- Bi₃SbSe₂Te₄ (Cm, #8): DFT (LDA) (remark: doubtful: the gap is so narrow that the bands may be inverted) conduction-band effective mass 0.10 m_e
- ordered WSe₁.₅Te₀.₅ (C2/m, #12), 2D form, 1 monolayer: DFT-PBE conduction-band effective mass 0.40 m_e
- ordered In₀.₅Ga₀.₅S (R3m, #160): PBE+D3(BJ) conduction-band effective mass 0.16 m_e
- Hf2TiS6 (C2/m), sheet, 1 layer: PBE+D3(BJ) conduction-band effective mass 0.53 m_e
- LaYTa₂O₈ (P1, #1): DFT-PBE conduction-band effective mass 1.26 m_e
- ordered AlAs₀.₇₅P₀.₂₅ (P-43m, #215): DFT-r2SCAN conduction-band effective mass 0.30 m_e
- rhombohedral Bi2Se3 (R-3m): GLLB-SC conduction-band effective mass 0.14 m_e; vs observed: electron mass = 0.15 m_e (trigonal, density-of-states)
- GaAl₅As₅P (Pm, #6): DFT-PBEsol conduction-band effective mass 0.31 m_e
- Bi₂SSeTe, 2D form: DFT-PBE conduction-band effective mass 0.10 m_e
- FeTeS (Pmn21): DFT-PBEsol (remark: doubtful: the gap is so narrow that the bands may be inverted) conduction-band effective mass 1.32 m_e
- Lu2TaNbO8 (P2): DFT-PBEsol (remark: doubtful) conduction-band effective mass 2.39 m_e
- ordered In₀.₇₅Ga₀.₂₅Se (Pm, #6): r2SCAN+D3(BJ) conduction-band effective mass 0.13 m_e